First-principles data

Be on the C site in 4H-silicon carbide (4H polytype, charge -1, C1 but nearly C3v symmetry) was studied in r2SCAN, where its interatomic distance d_Be–Si from the defect Be, averaged over 4 adjacent Si atoms equals 1.989 Å and its total spin moment m_spin equals 1 μ_B.